First-principles data

At the transition-state theory on HSE06-D3(BJ)//r2SCAN+rVV10 level, bis(ethylcyclopentadienyl)ruthenium adsorbed on a full inhibitor layer of (tert-butyl)(dimethylamino)dimethylsilane (bound by SiMe2(tBu)(NMe2) + H* → SiC6H15* + C2H7N; 0.7 per nm²) on methylated amorphous SiO2 (a model of SiOCH), with 2.8 Si-CH3 and 1.4 OH per nm² (1.45 nm² cell, gas at 10 Pa) (remark: not checked against measurements; one patch of a glass that a learned potential made; the slab may have a lower form; with estimated vibrations) shows a log10 of the equilibrium fractional coverage by the intact molecule, ignoring reactions (250 °C) of -6.4.
At the DFT (r2SCAN) level, Zr-doped Σ7 (213̄0)[0001] symmetric tilt grain boundary of hcp Ru (Γ = 1/0.61 atoms/nm²) (remark: this method missed its lab check) shows a segregation energy from a substitutional site in bulk Ru (negative if bound) (most stable site) of -2.17 eV.
At the ωB97M-V//ωB97X-D3(BJ) level, gaseous InCl3(OH2) (name: aquatrichloroindium) shows a In 5s share of the extra electron's orbital in the fragmented anion of 41 %, a Cl 3p share of the extra electron's orbital in the fragmented anion of 32 %, a In 5p share of the extra electron's orbital in the fragmented anion of 20 %, a share of the extra electron's orbital in the fragmented anion that lies outside the free atoms' occupied shells of 6 % and a root-mean-square radius of the extra electron's orbital in the fragmented anion of 2.1 Å.
According to hybrid DFT (HSE06), the point defect C_Y in cubic yttria (at the 24d position, 6 × O at ⟨d⟩ = 2.28 Å) has a distance from the C atom to its nearest neighbour, O (charge +1) of 1.28 Å, a displacement of the C atom from the lattice site (charge +1) of 1.22 Å, a distance from the C atom to its nearest neighbour, O (charge -1) of 1.30 Å, a displacement of the C atom from the lattice site (charge -1) of 1.77 Å, a distance from the C atom to its nearest neighbour, O (charge -2) of 1.39 Å and a displacement of the C atom from the lattice site (charge -2) of 1.94 Å.
According to DFT (r2SCAN), an O atom (bonded to 1 In and 3 Zn; 3.88 Å from the defect) at an O vacancy holding one H (charge -1; as H on metal; the missing O was bonded to 1 Ga and 3 Zn; nearest metals Zn at 2.0 Å, Ga at 2.2 Å, Zn at 2.5 Å, Zn at 2.5 Å and Zn at 2.7 Å) in low-density a-InGaZnO₄ model with ρ = 5.53 g·cm⁻³ (remark: such values missed their lab check; a learned potential made the glass; it may ionize in a larger cell; metals trap two of the electrons, and in HSE06 such forms are almost never as stable as charge +1) has a quadrupole coupling C_Q of ¹⁷O of -2.83 MHz and a field-gradient asymmetry η of 0.42.
According to LAK on r2SCAN geometries, a Ga atom (bonded to 5 O at 1.87 to 2.12 Å) in amorphous InGaO_x (In/Ga = 3/1) (no defects, quench #1) (remark: such values missed their lab check; a learned potential made the glass) has a quadrupole coupling C_Q of ⁷¹Ga of -14.3 MHz.
According to harmonic transition-state theory on r2SCAN+rVV10//rev-vdW-DF2, C₂H₄* → CH₂CH* + H* on Rh(111) precovered with 4.0 C/nm² (lateral cell area: 1.01 nm²) (remark: the same calculation in rev-vdW-DF2 missed its lab check on clean surfaces' barriers; the slab's lower magnetic state isn't used) has a log10 of the forward rate constant in s⁻¹ (200 °C) of 7.8, a log10 of the forward rate constant in s⁻¹ (300 °C) of 8.5, a log10 of the forward rate constant in s⁻¹ (400 °C) of 9.1 and a log10 of the backward rate constant in s⁻¹ (300 °C, per site at unit coverages) of 9.2.
According to ωB97M-V//ωB97X-D3(BJ), the gas-phase dissociation C6F14⁻ (much stretched) → n-C4F9⁻ + C2F5 (parent molecule: perfluorohexane) (remark: not checked against measurements) has a dissociation energy at 0 K of 1.68 eV.
According to transition-state theory on HSE06-D3(BJ)//r2SCAN+rVV10 with a CCSD(T) cluster correction, the etch step (*Si)2SiF2 + H2O(g) → (*Si)SiF2(OH) + *SiH (H2O breaking the Si-Si back bond; once the site has reacted with 1 F2) on dimerized Si(100)-(2×1) with one terminal Si-F bond per dimer atom (1.18 nm² slab model) (remark: r2SCAN+rVV10 missed its lab check on barriers) has a log10 of the rate of crossing the barrier in s⁻¹ (from the gas at 1 Torr, per free site, 25 °C) of -11.1, a log10 of the rate of crossing the barrier in s⁻¹ (from the gas at 1 Torr, per free site, 250 °C) of -5.6, a log10 of the rate of crossing the barrier in s⁻¹ (from the gas at 1 Torr, per free site, 600 °C) of -2.6, a log10 of the rate constant of crossing the barrier in s⁻¹ (from the adsorbed state, 25 °C) of -7.9, a log10 of the rate constant of crossing the barrier in s⁻¹ (from the adsorbed state, 250 °C) of 0.4 and a log10 of the rate constant of crossing the barrier in s⁻¹ (from the adsorbed state, 600 °C) of 4.8.
At the rev-vdW-DF2 level, the CH₂CHCH₂ adsorbate layer on the mixed Ni–Si termination of NiSi(010) (axis convention b < a < c) (lateral cell area: 1.16 nm²) (remark: not checked against measurements; lies above a mixture of thinner and denser layers in rev-vdW-DF2) shows a mean formation energy per adsorbate (6.1 per nm², against CH4(g) and H2(g)) of 2.71 eV.
According to hybrid DFT (HSE06), the point defect Ru_Hf in CdI2-type hafnium disulphide has a highest stable charge of 0.00 e and a lowest stable charge of -2 e.
According to RPBE//r2SCAN+rVV10, the reaction Be (adatom) + Ga (top layer) → Be (top layer) + Ga (adatom) (an adatom's exchange into the top layer) on bare GaAs(110) surface (lateral cell area of 1.35 nm²) (remark: not checked against measurements) has a reaction energy of -0.92 eV.